First-principles data

[rev-vdW-DF2] Si-terminated PtSi(011) with one Pt atom 4.0 Å below the surface replaced by As, axes b < a < c (remark: this method missed its lab check on pure metals): E_form(As_Pt) with respect to AsH3(g) − 3/2 H2(g) and solid Pt = 2.28 eV
[HISS] Si monovacancy near the interface between SiO2 and Si(110), 6.7 Å into the Si from interface 1, at a site bonded to 4 Si, Fermi level at the VBM of Si, against Si (remark: one site in one model; not checked against measurements): defect formation energy E_f for q = +1 = 4.19 eV, defect formation energy E_f for q = 0 = 4.70 eV, defect formation energy E_f for q = -1 = 5.51 eV
[ωB97M-V//ωB97X-D3(BJ)] gas-phase dissociation GeCl(OMe)⁻ → Ge(OMe)⁻ + Cl (remark: not checked against measurements): ΔE of dissociation at 0 K = 4.47 eV
[DD-RSH-CAM] LiNbO3-type TaLiO3, Ga substituting for Ta (GaTa) (remark: the carriers may be the host's own; a charge may not be stable; a further charge may be stable): upper limit of the stable charge-state range = 4 e
[DD-r2SCAN] monoclinic HfO2 (P21/c), F on O's site next to interstitial H, on the O site with 3 Hf neighbours at a mean 2.08 Å, net spin 0 μB at charge +2 and 1 μB at charge +1 (remark: one charge is never the lowest (negative U); the pair isn't bound at some charges; the host also self-traps holes; such values missed their lab check): PL band width W(0 K) for hole capture by the +1 state = 0.55 eV
[r2SCAN + harmonic transition-state theory] missing O atom near the interface of an Al2O3 film on GaN(0001), 0.8 Å into the amorphous Al2O3 from interface 1, the Ga face, (0001), of GaN against Al2O3, total charge +2, reaction: H in the O vacancy + H on a nearby anion → the vacancy + H2 (remark: one path at one site in one model; only H's modes are counted; no tunnelling; not checked against measurements): forward H/D kinetic isotope effect at 125 °C = 4.2, forward H/D kinetic isotope effect at 400 °C = 2.5, reverse H/D kinetic isotope effect at 125 °C = 2.5, reverse H/D kinetic isotope effect at 400 °C = 2.2
[transition-state theory on rev-vdW-DF2//r2SCAN+rVV10] α-cristobalite SiO2(101) with 4.9 single silanols per nm², etch step (*O)3SiF + CF2(g) → (*O)2SiF-CF2-*O (CF2 inserting into the Si-O back bond), 1.63 nm² cell (remark: r2SCAN+rVV10 missed its lab check on barriers): log10 of the rate of passage through the TS in s⁻¹ per free site from the gas-phase reactant at 1 Torr and 25 °C = -5.5, log10 of the rate of passage through the TS in s⁻¹ per free site from the gas-phase reactant at 1 Torr and 250 °C = -2.8, log10 of the rate of passage through the TS in s⁻¹ per free site from the gas-phase reactant at 1 Torr and 600 °C = -1.2, log base 10 of the per-second reaction rate constant of the adsorbed species at 25 °C = -0.6, log base 10 of the per-second reaction rate constant of the adsorbed species at 250 °C = 4.4, log base 10 of the per-second reaction rate constant of the adsorbed species at 600 °C = 7.1
[scalar-relativistic r2SCAN] isolated neutral Mn–Kr diatomic system, lowest electronic state found, relative to the separate atoms (remark: not checked against measurements): pair potential V(r) at r = 0.25 Å = 9370.0 eV, pair potential V(r) at r = 0.3 Å = 6170.9 eV, pair potential V(r) at r = 0.35 Å = 4187.7 eV, pair potential V(r) at r = 0.4 Å = 2853.9 eV, pair potential V(r) at r = 0.45 Å = 2017.6 eV, pair potential V(r) at r = 0.5 Å = 1477.0 eV
[HSE06 on r2SCAN+rVV10 geometries] antipolar orthorhombic Pbca ZrO2 with a tellurium cation fraction of 3.12%, stress-free, one quasi-random Zr31TeO64 cell (remark: not checked against measurements): energy relative to the polar orthorhombic Pca2_1 phase = -3.4 meV per formula unit
[transition-state theory on rev-vdW-DF2//r2SCAN+rVV10] Si(001)-(2×1) with first-layer atoms of Ge and all other surface sites capped by H, reaction SiH2* → Si* + H2(g) (elimination from an adsorbed fragment; the group's H leaves with one of its own H atoms) bridging the two atoms of one dimer (Ge and Ge), 2.36 nm² cell (remark: not checked against measurements; a higher saddle may lie on the way): log10 of the rate constant in s⁻¹ at 400 °C = 0.9, log10 of the rate constant in s⁻¹ at 600 °C = 3.6, log10 of the rate constant in s⁻¹ at 800 °C = 5.4, log10 of the rate constant in s⁻¹ at 1000 °C = 6.6
[r2SCAN] amorphous InGaZnO_x (In/Ga/Zn molar ratio 4/1/1), In atom (bonded to 5 O; to 6 O without the defect; 2.22 Å from the defect) at an O vacancy (charge +2; the missing O was bonded to 3 In and 1 Ga; nearest metals In at 2.2 Å, In at 2.4 Å, Ga at 2.6 Å, In at 2.8 Å and In at 3.8 Å) (remark: not checked against measurements; a learned potential made the glass; without the cell's charged background, about 0.2 eV higher per unit of positive charge; with the core hole its sign may differ): In 1s binding energy shift without final-state effects, relative to the In average in the defect-free film = 1.00 eV, initial-state chemical shift of the In 1s XPS binding energy from the same atom's defect-free value = 0.42 eV
[r2SCAN-D4/SMD//B3LYP-D4] reaction of In(OH)F(H2O)–OIn(OH)2(H2O) (model compound for In2O3) with HF and the H3O⁺ ion that cleaves the In–O linkage in water, 3 further explicit waters, etchant at 1 mol/L, its parts already together, a path on which the metal first binds the new group (remark: this method missed its lab check; includes the metal's uptake of water; the metal may hold too few waters; forms with a further bridge, which can be much lower, were left out): Gibbs free energy of association of the separated reactants into the reactant complex at 25 °C = -107.6 kJ/mol, ΔG_TS1 relative to the sum of the isolated reactants (In–F bond making, T = 25 °C) = -95.0 kJ/mol, Gibbs free energy of the intermediate (bond intact, new non-water ligand on the metal) relative to the separated reactants at 25 °C = -135.5 kJ/mol, Gibbs energy at 25 °C of the second transition state, where the indium–oxygen bond breaks, referenced to infinitely separated reactants = -91.0 kJ/mol, relative free energy of the product complex (PC) at 25 °C, with the sum of the isolated reactants set to zero = -98.4 kJ/mol